Simulation summary

H-covered 2×2 InP(001) surface, neutral B atom on In's site, one H on each dimer, 1.39 nm² cell by RPBE//r2SCAN+rVV10 (remark: r2SCAN+rVV10 missed its lab check) => segregation energy from the tenth atomic layer to the second atomic layer (negative if favourable) -0.34 eV, segregation energy from the tenth atomic layer to the fourth atomic layer (negative if favourable) -0.63 eV, segregation energy from the tenth atomic layer to the sixth atomic layer (negative if favourable) -0.03 eV, segregation energy from the tenth atomic layer to the eighth atomic layer (negative if favourable) -0.14 eV